First-principles data

With HISS, we obtain for HfFe$_2$Al in Fm$\bar{3}$m a magnetization M of 0.2 Bohr magnetons per atom.